When outward diffusion of N on Si-terminated TiSi2 (C49) (021) (axes a < c < b, the most weakly bound atom of an adsorbed layer of 9.8 N atoms/nm² (8 per cell), with the others left on the surface, from its most stable site up to 2.37 Å deep to that on the surface) is calculated with rev-vdW-DF2 (remark: not checked against measurements; the real surface would probably be partly covered by its own adatoms; the layer reconstructs the surface, and other reconstructions may be lower; a whole plane shifted sideways, so it may depend on the slab's size; a lower route may have been missed; the highest saddle may be that of a move along the surface; rough, as the saddle is mainly a motion of other atoms), the zero-point correction to the barrier is -0.03 eV and the rate prefactor (300 °C) is 8.3e+12 s⁻¹.